Computed values

1. Mg<sub>3</sub>Zn<sub>3</sub>SSe<sub>5</sub> (Cm, No. 8), 2 + 2 superlattice: r²SCAN electron effective mass 0.18 m_0
2. InGa<sub>2</sub>AlP<sub>4</sub> (Pm, No. 6): GGA-PBE electron effective mass 0.15 m_0
3. ThNBr (P4/nmm, No. 129): optB88-vdW electron effective mass 0.74 m_0
4. WMoSeSTe<sub>2</sub> (P3m1, No. 156), 1 + 1 superlattice: PBE+D3(BJ) electron effective mass 0.50 m_0
5. rock-salt SrSe (Fm-3m): r2SCAN+D3(BJ) electron effective mass 0.39 m_0
6. MgSiS3 (Cc): GGA-PBE electron effective mass 0.81 m_0
7. Cs<sub>2</sub>LiBi (Cmcm, No. 63): GGA-PBE electron effective mass 0.14 m_0
8. ordered AlSb<sub>0.5</sub>As<sub>0.5</sub> (P-4m2, No. 115), 1 + 1 superlattice: GGA-PBEsol electron effective mass 0.11 m_0
9. zinc-blende AlN: PBEsol+D3(BJ) electron effective mass 0.36 m_0
10. hexagonal Y<sub>2</sub>O<sub>3</sub> (P-3m1, No. 164): mBJ electron effective mass 0.92 m_0
11. Cd<sub>2</sub>MgZnS<sub>2</sub>Se<sub>2</sub> (P3m1, No. 156), 1 + 1 superlattice: LDA electron effective mass 0.12 m_0
12. Cd3ZnS2Se2 (Pm): GGA-PBEsol electron effective mass 0.09 m_0